Calculated properties

CoHg4Y5 in #123, pressure: 1 GPa by GGA-PBEsol -> volume 23.0 Å^3/atom
Cu3F8Se in #21, lattice fixed to that of Cu3TeF8 by GGA-PBEsol -> calculated VBM–CBM gap 0.00 eV
GePb4Sn in #8, uniaxial [010] strain of -3% by WC -> DOS within ~0.2 eV of EF 0.223 states/eV per atom
CH3SiNO in #62, -2% (001) biaxial strain by DFT-LDA -> calculated Eg (direct) 5.423 eV
Co3Y4Zn in #25 by r2SCAN meta-GGA (remark: doubtful: it relaxed to a cell whose proportions differ from the given one's by over 8%) -> net magnetization 0.22 Bohr magnetons per atom
Fe15Pt in #221 by OFR2 -> DOS within ~0.4 eV of EF 0.817 states/eV per atom, spin polarization near EF 12.62 %, largest on-site spin moment 2.503 μ_B
Al5BIn2N8 in #8 by r2SCAN meta-GGA -> density 4.608 g/cc, average distance from each atom to its closest neighbor 1.843 Å, lattice parameter a 11.58 Å, unit cell dimension b 3.132 Å, unit-cell edge length c 10.96 Å, conventional-cell β 117.8 °
N2TaW in #187, -1.2% (0001) biaxial strain by r2SCAN meta-GGA -> volume 10.3 Å^3/atom